First-principles data

When ReOF<sub>4</sub> in C2/c, #15 is calculated with r²SCAN+rVV10 and HSE06, the static dielectric constant is 4.1.